La2Au (space group R-3m), on the lattice of La2Rh / revTPSS / mean density of states in a window of roughly ±0.2 eV centred on E$_{F}$ 1.213 states/eV per atom / average v$_{F}$ 3.192 10⁵ m/s
tetragonal ZnHg$_{2}$Pb$_{2}$S$_{5}$ (space group I-4m2) / HSE06 / theoretical minimum vertical band gap 1.649 eV